First-principles data

PET-MAD-S 1.6 (machine-learned potential) predicts that Na4SbVAs4 (I222) has a volume of 26.8 Å³/atom. DFT (PBEsol) gives baddeleyite titania (remark: doubtful) a hole mass (harmonic mean over directions) of 1.489 m_e. When TiO2 (anatase, I41/amd) is measured, the hole mass is 0.8 m_e (298 K). PBE+D3(BJ) predicts that CuAu-ordered Ga2AsSb (P-4m2) (remark: doubtful) has an elastic constant C44 of 42.20 GPa, a Poisson's ratio (Hill average) of 0.267, a Vickers hardness (empirical estimate) of 4.762 GPa, a longitudinal speed of sound in a polycrystal of 4.316 km/s, a transverse speed of sound in a polycrystal of 2.435 km/s and an elastic Debye temperature of 271.4 K. DFT (PBEsol) gives WTi2SiO8 (Pm) a density of states within about 0.4 eV of the Fermi level of 0.343 states/eV per atom. DFT (LDA) predicts that Ga4Te2SeS (P3m1) (remark: doubtful: the gap is so narrow that the bands may be inverted) has a hole mass (harmonic mean over directions) of 0.202 m_e. DFT (PBEsol) gives La2GeSiO7 (Cm) a transverse speed of sound in a polycrystal of 2.386 km/s and an elastic Debye temperature of 324.5 K. PET-MAD-S 1.6 (machine-learned potential) gives GaBPSb (P3m1) an elastic constant C44 of 43.77 GPa, a Poisson's ratio (Hill average) of 0.223, a Vickers hardness (empirical estimate) of 9.088 GPa, a longitudinal speed of sound in a polycrystal of 5.781 km/s, a transverse speed of sound in a polycrystal of 3.451 km/s and an elastic Debye temperature of 424.9 K. SevenNet-l3i5 (machine-learned potential) gives PrScAgZn (P4mm) (remark: doubtful: it relaxed to a cell whose proportions differ from the given one's by over 8%) an energy of formation of -0.30 eV/atom.